When Np3Rb4S8Zr (#166) is calculated with r2SCAN+rVV10, the magnetic moment is 0.00 μB/atom.
We ran r²SCAN on CeGe4Ni9 (#140) and found that its magnetic moment is 0.00 μB/atom.
When NNi6Zn2 (#123) is calculated with r²SCAN, the magnetic moment is 0.14 μB/atom.
We ran r2SCAN+rVV10 on KEu4S5 (C2/m) and found that its magnetic moment is 2.70 μB/atom.
When CsSrNp2O7 (C2/m) is calculated with r2SCAN+U, the magnetic moment is 0.00 μB/atom.
When Al3MnPt4 (#166) is calculated with r²SCAN, the magnetic moment is 0.55 μB/atom.
We ran r²SCAN on CrFeRuSi (#216) and found that its magnetic moment is 0.00 μB/atom.
When FeO6PaTc (#163) is calculated with r2SCAN+U, the magnetic moment is 0.22 μB/atom.
When Ti6RhZn (Pm-3) is calculated with r²SCAN, the magnetic moment is 0.47 μB/atom.
We ran r²SCAN on Ba3Cr2H12 (#164) and found that its magnetic moment is 0.00 μB/atom.
When Ce2InPt2 (#127) is calculated with r²SCAN, the magnetic moment is 0.00 μB/atom.
We ran r²SCAN on Ba2EuO6Ru (#12) and found that its magnetic moment is 0.00 μB/atom.
When InMn8Zr3 (#156) is calculated with r²SCAN, the magnetic moment is 0.00 μB/atom.
When Al2O9Sr3V (#164) is calculated with r²SCAN, the magnetic moment is 0.00 μB/atom.
When Fe6Ge3Y2 (#189) is calculated with r²SCAN, the magnetic moment is 0.00 μB/atom.
We ran r²SCAN on FeMg3Y4 (#123) and found that its magnetic moment is 0.16 μB/atom.
We ran r²SCAN on BrClNp2O2 (#99) and found that its magnetic moment is 1.33 μB/atom.
We ran r²SCAN on Fe4Ni7Zn (P-1) and found that its magnetic moment is 1.33 μB/atom.
We ran r2SCAN+rVV10 on CeRbTe3Zn (#63) and found that its magnetic moment is 0.00 μB/atom.
When AlCoFeGe (#216) is calculated with r²SCAN, the magnetic moment is 0.00 μB/atom.
We ran r2SCAN+U on AmF6LiV (#163) and found that its magnetic moment is 1.00 μB/atom.
When Ni8PtGe2 (Immm) is calculated with r²SCAN, the magnetic moment is 0.05 μB/atom.
We ran r²SCAN on Fe3Ir (#123) and found that its magnetic moment is 2.38 μB/atom.
We ran r²SCAN on CuSe3SrTi (#63) and found that its magnetic moment is 0.17 μB/atom.